GGA-PBEsol gives orthorhombic Nb2O5 (Pbam, No. 55) a total energy with respect to the I4/mmm structure of -65.33 meV per atom.